DFT results

Ti₂Sn₃Se₁₀ (P1̄), bismuth on the selenium site (site 2 of 5), 1 of 20 replaced / MACE-MPA-0 (machine-learned potential) (remark: doubtful: it includes the strain energy of another functional's geometry) / substitution energy 0.23 eV
YNi₃AuB (P3̄1m), carbon on the boron site, 1 of 6 replaced / PET-MAD-S 1.6 (machine-learned potential) / substitution energy 0.93 eV
CaSnN₂ (I4̄2d), phosphorus on the nitrogen site, 1 of 16 replaced / DFT (PBEsol) / substitution energy 0.50 eV
3R β-CuCNS (R3m), W substituting for Cu, 1 in 8 / DFT (PBEsol) / substitution energy 4.18 eV
Rh₂PdAl₃ (P4/mmm), nickel on the palladium site, 1 of 4 replaced / r2SCAN meta-GGA / substitution energy 0.56 eV
LaMnGe (P4/nmm), Sn substituting for Ge, 1 in 8 / DFT (PBEsol) / substitution energy 0.69 eV
kesterite-type Cu₂ZnGeS₄, selenium on the copper site (site 2 of 2), 1 of 8 replaced / r2SCAN meta-GGA (remark: doubtful: the cells may differ in a second way, such as a distortion that only some of them made, so their differences needn't come from the stated change) / substitution energy 3.01 eV
HfSn2SiO8 (I-4m2), Ga substituting for Si, 1 in 4 / HSE06 hybrid DFT (remark: doubtful: it includes the strain energy of another functional's geometry) / substitution energy 6.35 eV
CsNaSb (I4/mmm), bismuth on the antimony site, 1 of 10 replaced / r2SCAN meta-GGA / substitution energy 0.20 eV
stannite Cu₂HgSnTe₄, lead on the tin site, 1 of 4 replaced / r2SCAN meta-GGA / substitution energy 0.27 eV
MnIr₄Ga₃ (I4/mmm), cobalt on the manganese site, 1 of 4 replaced / PET-OMat-S (machine-learned potential) / substitution energy 1.00 eV
SrCu₂O₃ (Cmmm), gold on the copper site, 1 of 12 replaced / vdW-DF2 (remark: doubtful: it includes the strain energy of another functional's geometry) / substitution energy 1.70 eV
Ti₃AlC (R3̄m), sulfur on the carbon site, 1 of 7 replaced / r²SCAN+D3(BJ) / substitution energy 0.79 eV
Zr₂MnIr₂CuAl₂ (P4̄m2), platinum on the iridium site (site 1 of 2), 1 of 8 replaced / PET-MAD-S 1.6 (machine-learned potential) / substitution energy -0.14 eV
Cs₂CdI₄ (P2₁/m), aluminum on the cadmium site, 1 of 4 replaced / r2SCAN meta-GGA / substitution energy 1.24 eV
TiIrCoAl (F4̄3m), iron on the iridium site, 1 of 8 replaced / r²SCAN+rVV10 (remark: doubtful: it includes the strain energy of another functional's geometry) / substitution energy 1.79 eV
SrPdGe3 (I4mm), Cd substituting for Pd, 1 in 5 / optB86b-vdW (remark: doubtful: it includes the strain energy of another functional's geometry) / substitution energy 1.61 eV
TiO₂-II, cobalt on the titanium site, 1 of 8 replaced / mBEEF (remark: doubtful: it includes the strain energy of another functional's geometry) / substitution energy 7.79 eV
GaAl₂PSb₂ (Cm), tellurium on the phosphorus site, 1 of 6 replaced / PET-MAD-S 1.6 (machine-learned potential) / substitution energy 0.39 eV
Ir₇Rh (Fm3̄m), platinum on the iridium site (next to 10 Ir and 2 Rh), 1 of 28 replaced / DFT (PBEsol) / substitution energy 0.10 eV
Fe₆Si (R3̄m), chromium on the iron site (next to 8 Fe), 1 of 24 replaced / PET-OMat-S (machine-learned potential) / substitution energy 0.33 eV
SnHgS₂ (P3m1), bismuth on the sulfur site (site 1 of 2), 1 of 18 replaced / PET-OMat-S (machine-learned potential) / substitution energy 1.66 eV
4H-ZnS (P6₃mc), antimony on the sulfur site (site 2 of 2), 1 of 16 replaced / r2SCAN meta-GGA / substitution energy 3.39 eV
AuAg₅In₂ (Pbam), copper on the silver site (site 3 of 3), 1 of 20 replaced / PET-OMat-S (machine-learned potential) / substitution energy 0.32 eV